1. monoclinic SnGeSi6O16 in C2/m: mBJ directional harmonic mean hole mass ⟨1/mh*⟩⁻¹ 1.504 m₀
2. monoclinic NbTaLuYO8 in P2: r²SCAN directional harmonic mean hole mass ⟨1/mh*⟩⁻¹ 1.792 m₀, ΔE_mix vs. P2 Lu2TaNbO8 and P2 Y2TaNbO8 0.747 meV per atom
3. monoclinic Hf3S5Se in Cm, 2D form, 1 layer: rVV10 directional harmonic mean hole mass ⟨1/mh*⟩⁻¹ 0.231 m₀
4. MgZnAl4Se8 in F-43m: PBEsol+U directional harmonic mean hole mass ⟨1/mh*⟩⁻¹ 0.569 m₀
5. Sr4Hf2ZrSnO12 in P2/m: PBE (remark: doubtful) directional harmonic mean hole mass ⟨1/mh*⟩⁻¹ 1.991 m₀
6. monoclinic TiHfPbCaO6 in Pm: revPBE+U (remark: doubtful) directional harmonic mean hole mass ⟨1/mh*⟩⁻¹ 1.661 m₀
7. tetragonal Ti2ZrHfPb4O12 in I4mm: LDA+U directional harmonic mean hole mass ⟨1/mh*⟩⁻¹ 0.500 m₀, ΔE_mix vs. P4mm Pb2ZrTiO6 and P4mm Pb2HfTiO6 0.146 meV per atom
8. Na2BaMgPNO8 in P3: PBE (remark: doubtful) directional harmonic mean hole mass ⟨1/mh*⟩⁻¹ 3.245 m₀
9. Ca12Bi2PSb3O3 in Fmm2: revPBE+D3(BJ) directional harmonic mean hole mass ⟨1/mh*⟩⁻¹ 0.251 m₀, ΔE_mix vs. I4mm Ca4BiSbO and I4mm Ca4PSbO 5.406 meV per atom
10. In6Se5S in Cm, sheet, 2 layers: rev-vdW-DF2 directional harmonic mean hole mass ⟨1/mh*⟩⁻¹ 3.059 m₀
11. triclinic Ga3AlIn8P12 in P1: PBE+D4 directional harmonic mean hole mass ⟨1/mh*⟩⁻¹ 0.168 m₀
12. trigonal Se in P3121: r2SCAN+D3(BJ) directional harmonic mean hole mass ⟨1/mh*⟩⁻¹ 0.252 m₀; vs measured: hole mass 1.4 m_e (trigonal, density-of-states)